{"formula": "SiOCH, modeled as methylated amorphous SiO2 with 2.8 Si-CH3 and 1.4 OH per nm²", "case": "RuO4 adsorbed on a full inhibitor layer of butyltrihydroxysilane (bound by Si(nBu)(OH)3 → SiC4H11O3* + H*; 2.8 per nm²), 1.45 nm² surface unit cell, gas-phase pressure of 10 Pa", "xc": "transition-state theory on optB88-vdW//r2SCAN+rVV10", "remark": "not checked against measurements; one patch of a glass that a learned potential made; the slab may have a lower form; with estimated vibrations", "lg θeq for molecular adsorption at 250 °C, with no reactions considered": -6.5}